Calculated properties

Crystal & Space group & Case & Functional & Remark & Magnetic moment per atom [μB per atom] \\
\hline
Er$_2$BiTe (erbium bismuth telluride) & No. 166 & - & r2SCAN meta-GGA & - & 1.3 \\
intermetallic Zr$_2$VTa & No. 166 & - & v2-sregTM & not the ground state & 0.0 \\
AlB2-type chromium diboride & - & - & r2SCAN+SOC & - & 0.7 \\
intermetallic TiVZn$_4$ & No. 216 & - & r2SCAN-L & not the ground state & 0.4 \\
intermetallic BaMn$_2$Sn$_2$ & No. 139 & shear strain of +1.5% between the [100] and [001] directions & DFT (PBEsol) & - & 0.0 \\
intermetallic Mn$_2$Fe$_2$In$_3$Ga & No. 69 & - & DFT (PBEsol) & not the ground state & 1.3 \\
Mo2InGaO6 & Pm & - & rVV10 & - & 0.4 \\
Ca2LaFeO6 & Fm-3m & - & SCAN & not the ground state & 0.3 \\
MnFe2ZnN & P4/mmm & +2% biaxial strain in the (110) plane & HSE06 hybrid DFT & - & 1.7 \\
intermetallic ErInCu$_4$ & No. 216 & - & WC & - & 0.4 \\
Co4Al3Ge & P4/mmm & -3% biaxial strain in the (001) plane & optB86b-vdW & - & 0.1 \\
CoNbVO$_6$ (cobalt niobium vanadium oxide) & No. 1 & - & DFT (PBEsol) & - & 0.3 \\
Pb$_2$MnO$_3$ (lead manganese oxide) & No. 71 & - & DFT-LDA & not the ground state & 0.6 \\
PbNi$_2$Sn$_2$O$_7$ (lead nickel tin oxide) & No. 139 & constrained to the BaNi$_2$Sn$_2$O$_7$ lattice & r2SCAN meta-GGA & - & 0.3 \\
intermetallic Mn$_2$CoZn & No. 99 & ε$_{biax}$ = +1.5% in the (100) plane, all other strains zero & rev-vdW-DF2 & - & 1.7 \\
CaCuF6 & R-3 & -1.6% biaxial strain in the (0001) plane & DFT (PBEsol) & - & 0.1 \\
Ta2WCo & Fm-3m & - & HSE06 hybrid DFT & - & 0.3 \\
intermetallic MnPd & No. 65 & - & vdW-DF2 & not the ground state & 2.1 \\
intermetallic Sc$_4$ZrTi$_3$In$_4$ & No. 12 & - & DFT (PBEsol) & - & 0.4 \\
H$_4$NiO$_2$Br$_2$ & No. 12 & - & r2SCAN meta-GGA & - & 0.2 \\
intermetallic VAu$_2$ & No. 71 & - & PBEsol+SOC & not the ground state & 0.5 \\
Ni$_{10}$SnGe (nickel tin germanide) & No. 12 & - & r2SCAN meta-GGA & doubtful: the cells may be in different spin or electronic states, so their differences needn't come from the stated change & 0.4 \\
Ni3PdAg & C2/c & - & r2SCAN meta-GGA & - & 0.5 \\
intermetallic FePt$_2$Ni & No. 123 & - & HSE06 hybrid DFT & - & 1.4 \\
Fr$_2$MoAgCl$_6$ (francium molybdenum silver chloride) & No. 225 & constrained to the Fr$_2$MoAgBr$_6$ lattice & r2SCANh & - & 0.3 \\
LaPrSc2Pt4Zn2 & C222 & - & PBEsol+SOC & - & 0.2 \\
intermetallic CdMnSn & No. 129 & - & DFT-LDA & not the ground state & 0.0 \\
titanium monoarsenide & No. 187 & biaxially strained by -2% in the (0001) plane & r2SCAN meta-GGA & - & 0.4 \\
Nb$_3$W$_3$Mo$_3$MnFe$_2$ & No. 44 & - & HSE06 hybrid DFT & - & 0.5 \\
SnMoGe$_2$ (tin molybdenum germanide) & No. 26 & constrained to the SnPbGe$_2$ lattice & AM05 & - & 0.2 \\
L12 CrNi$_3$ & No. 221 & uniaxial strain ∥ [001]: -2% & r2SCAN meta-GGA & - & 0.5 \\
intermetallic Pd$_2$NiSn & No. 225 & constrained to the Pd$_2$AgSn lattice & LAK & - & 0.2 \\